{"formula": "diamond cubic Si", "case": "gold at a substitutional site complexed with antimony at a substitutional site, charge +1, spin 1/2, about Cs symmetry, nucleus: Si with 3 Si at 2.32 to 2.35 Å and 1 Au at 2.42 Å, with the most spin", "xc": "HSE06", "remark": "the ground state is unsure; the isotropic part lacks core polarization", "isotropic part of the ²⁹Si hyperfine tensor [MHz]": -86.3, "anisotropic part b of the silicon-29 hyperfine interaction (where A∥ = a + 2b) [MHz]": -34.0}
{"formula": "zinc-blende SiC", "case": "substitutional magnesium on the silicon site, 3C polytype, charge -1, spin 1/2, about C3v symmetry, nucleus: Si with 4 C at 1.88 to 1.89 Å, 4.59 Å from the atom with the most spin, mean of 3 alike", "xc": "HSE06", "remark": "the isotropic part lacks core polarization", "isotropic part of the ²⁹Si hyperfine tensor [MHz]": -2.29, "anisotropic part b of the silicon-29 hyperfine interaction (where A∥ = a + 2b) [MHz]": -1.31}